First-principles data

Compound; Space group; System; Functional; Result; observed
CuSe; Cmcm; -0.8% biaxial strain in the (001) plane; DFT-PBEsol; "length of lattice vector a 3.832 Å; b 6.952 Å; cell parameter along the c axis 16.89 Å; mass density 6.312 g/cc; average nearest-neighbor distance 2.325 Å; d_min(Se–first shell) 2.252 Å"; unstrained CuSe (P63/mmc): density 6 g/cm³
Au₄PbSiP₄; Amm2; -; PET-OMat-S (machine-learned potential); cell volume per atom 21 A^3/atom; -